First-principles data

1. (2×1)-O/Mo(110) with 1/2 ML of O at 3-fold sites, reaction AlMe3 → AlMe2* + Me* (dissociative adsorption), 1.12 nm² slab cell: r2SCAN+rVV10 (remark: this method missed its lab check on barriers; no saddle was found; the barrier from the intact adsorbed state is unknown) energy barrier measured from the start of the path 0.00 eV
2. (benzene)(1,3-cyclohexadiene)ruthenium adsorbed on Ru(0001), with a quarter layer of O in hcp hollows (2×2), non-dissociative adsorption, θ = 0.99 nm⁻²: vdW-DF2 (remark: not checked against measurements) adsorption energy E<sub>ads</sub> (negative = exothermic) -0.86 eV
3. the reaction CHNH2* → CHNH* + H* on Al/Rh-terminated RhAl(110): rev-vdW-DF2 N-H separation at the saddle point for the dissociating bond 1.55 Å, absolute value of the transition-state imaginary frequency, frozen slab 811 cm-1, Bader charge on the adsorbate in the transition state (net) -0.25 e, ZPE difference between transition state and initial state -0.25 eV
4. amorphous In-Ga-Zn oxide (In:Ga:Zn = 3:1:2), H atom (of a hydroxyl; nearest O at 0.999 and 1.64 Å; its O has In at 2.21 Å (which has 6 O), In at 2.21 Å (5 O), In at 2.21 Å (6 O)) at interstitial H (charge +1; as a hydroxyl; nearest metals Ga at 2.4 Å, In at 2.6 Å, In at 2.6 Å, Zn at 2.7 Å and In at 2.8 Å): r²SCAN (remark: such values missed their lab check, which had only other elements; a learned potential made the glass) electric quadrupole coupling constant C_Q of the ²H nucleus 0.193 MHz, EFG asymmetry parameter η 0.06
5. pristine W(110) compared with an amorphous Si<sub>3</sub>N<sub>4</sub> surface carrying 4.3 NH<sub>2</sub> and 4.3 NH groups per nm², initial uptake of MoCl5 after the inhibitor C6H6 (100 Pa; a layer with a one-molecule gap in each cell wherever it stays), under 10 Pa of precursor: transition-state theory on rev-vdW-DF2//r2SCAN+rVV10 (no better than guessing on published processes) (remark: this method missed its lab check on sticking probabilities; first steps on ideal surfaces, not a film's selectivity; one patch of a glass that a learned potential made; the limits are for a further step that takes 1 s or no time; the slab has a lower form; this approach missed its lab check on selectivity; uptake on Si3N4 may be too high; uptake on W(110) may be too high) lower limit of the common logarithm of the W(110)-to-Si<sub>3</sub>N<sub>4</sub> uptake-rate ratio at 550 °C 0.4, upper bound for the uptake rate on W(110) relative to that on Si<sub>3</sub>N<sub>4</sub>, as log10, at 550 °C 1.4
6. Nb-substituted SrTiO<sub>3</sub> perovskite (2 Nb replacing Ti, 1 Sr vacancy, 8-f.u. cell), lowest-energy config. found, stress = 0, SG P2, pseudocubic a ≤ b ≤ c, single domain, 0 K, const. strain: DFT-LDA (remark: the same calculation in r2SCAN+rVV10 missed its lab check; the cell is polar, so this may be a frozen ferroelectric's response; omits the quantum motion that keeps real SrTiO3 non-polar) orientationally averaged static dielectric constant 167, static dielectric constant ε<sub>0</sub> in the a direction 204, static permittivity in the b direction 228, ε<sub>c</sub>(0) 70.8
7. gas-phase dissociative electron attachment e⁻ + MoCl(NCMe)2 → Mo(NCMe)2⁻ + Cl, NCMe: acetonitrile: r2SCAN-D4//ωB97X-D3(BJ) (remark: not checked against measurements) thermochemical reaction threshold ΔE(0 K) 3.41 eV
8. single H atom bound to the Co/Si-terminated CoSi(100) slab already carrying 15.4 extra Si adatoms per nm², simulation cell of 1.17 nm² in the surface plane: optB88-vdW//rev-vdW-DF2 (remark: the same calculation in rev-vdW-DF2 missed its lab check on clean surfaces; the surface itself rearranges; the layer rearranges into a higher form than its reference, and a lower one may exist) formation energy with H<sub>2</sub>(g) as the reference state -0.47 eV, ΔΔE_ads vs. clean surface (positive = weaker binding) -0.28 eV